Within RPBE on r²SCAN+rVV10 geometries, a zero-bias (short-circuit) FE-Hf₀.₅Zr₀.₅O₂(001) (Pca2_1) capacitor with two SrO-terminated SrVO₃(001) contacts (8 cation planes thick, ordered alloy, cubic perovskite SrVO3 strained to fit the film, abrupt single-domain model, polarization counted from cubic fluorite) (remark: the same calculation in r2SCAN+rVV10 missed its lab check; the electrode is strained by up to 6.8%; sensitive to spin; includes any change in the interface's bonding) is found to have an electron barrier with polarization pointing away from the electrode minus that with it pointing toward the electrode of -0.37 eV. the Nb(110)/wz-AlN(0001)/Nb(110) heterostructure under short-circuit conditions (tFE = 8 cation layers, Nb (bcc) strained to the FE, abrupt interfaces, single domain) was studied in PBEsol with a finer k-mesh on r²SCAN+rVV10 geometries (remark: the same calculation in r2SCAN+rVV10 missed its lab check; includes any change in the interface's bonding), where its electron barrier with polarization pointing away from the electrode minus that with it pointing toward the electrode equals -0.47 eV. Within TASK on r²SCAN+rVV10 geometries, the Al(111)/wz-Al₀.₆₇Sc₀.₃₃N(0001)/Al(111) heterostructure under short-circuit conditions (8 cation planes thick, ordered alloy with zigzag chains of the rarer cation, fcc Al strained to fit the film, abrupt single-domain model, with 1/3 H added for each outermost cation at its top interface, at the top electrode) (remark: the same calculation in r2SCAN+rVV10 missed its lab check; an electrode reconstructed; includes any change in the interface's bonding) is found to have an electron barrier with polarization pointing away from the electrode minus that with it pointing toward the electrode of 0.05 eV. Within r²SCAN+rVV10, a shorted capacitor of wurtzite AlN (0001) between SrO-ended SrMoO3(001) electrodes (8 cation planes thick, cubic perovskite SrMoO3 strained to fit the film, single domain) (remark: this method missed its lab check; an electrode reconstructed; an interface reacted; sensitive to spin; includes any change in the interface's bonding) is found to have an electron barrier with polarization pointing away from the electrode minus that with it pointing toward the electrode of 3.54 eV, a thick-film-scaled ΔΦB for electrons (P away from electrode − P toward electrode) of 4.17 eV and a screening length λ_eff of 0.137 Å. a short-circuited SrIrO₃/BaTiO₃/SrIrO₃ (001) capacitor with a tetragonal P4mm film and IrO₂-terminated electrodes (17 cation layers, BaO-terminated, cubic perovskite SrIrO₃ strained to match the film, abrupt interfaces, single domain) was studied in spin-polarized r²SCAN+rVV10 on geometries relaxed without spin (remark: the same calculation in r2SCAN+rVV10 missed its lab check; a band edge is near the Fermi level in r2SCAN+rVV10, so carriers may spill into the film; includes any change in the interface's bonding), where its electron barrier with polarization pointing away from the electrode minus that with it pointing toward the electrode equals 0.72 eV. the short-circuited TaC(111)/Pca2_1-ZrO₂(001)/TaC(111) heterostructure with each electrode terminated by its C plane (d = 8 cation planes, B1-phase TaC strained to be commensurate with the film, one domain, abrupt junctions, P referred to the cubic fluorite parent phase) was studied in LDA on r²SCAN+rVV10 geometries (remark: the same calculation in r2SCAN+rVV10 missed its lab check; an electrode reconstructed; includes any change in the interface's bonding), where its electron barrier with polarization pointing away from the electrode minus that with it pointing toward the electrode equals -0.02 eV. Within r²SCAN+rVV10, a ferroelectric o-phase (Pca21) Hf₀.₅Zr₀.₅O₂ (001) layer between two grounded W (111) contacts (thickness 8 cation planes, chemically ordered alloy, bcc-W strained in plane to the ferroelectric, atomically sharp interfaces, monodomain, polarization with respect to the cubic fluorite phase) (remark: this method missed its lab check; the electrode is strained by up to 6.7%; includes any change in the interface's bonding) is found to have an electron barrier with polarization pointing away from the electrode minus that with it pointing toward the electrode of -0.61 eV, a thick-film-scaled ΔΦB for electrons (P away from electrode − P toward electrode) of -0.52 eV and a screening length λ_eff of -0.042 Å. Within TASK on r²SCAN+rVV10 geometries, FE Hf₀.₅Zr₀.₅O₂(001) (Pca2_1) between Si-terminated CoSi₂(001) plates with no voltage across them (8 cation planes thick, ordered alloy, fluorite-type CoSi2 strained to fit the film, abrupt single-domain model, polarization counted from cubic fluorite, with 1 O removed for each outermost cation at its top interface, at the bottom electrode) (remark: the same calculation in r2SCAN+rVV10 missed its lab check; the electrode is strained by up to 5.1%; includes any change in the interface's bonding) is found to have an electron barrier with polarization pointing away from the electrode minus that with it pointing toward the electrode of -0.28 eV.